HSE06+SOC predicts that tetragonal InKTe₂ [I4/mcm] has a thermopower S (undoped, T = 900 K) of -492 μV K⁻¹.